When Mn2Fe2PdNi5 [Pmmm] is calculated with DFT-PBEsol (remark: doubtful: the cell and its end members may not have kept one structure), the energy of mixing from Fe4PdNi5 and Mn4PdNi5 in the Pmmm structure is 6.619 meV/atom.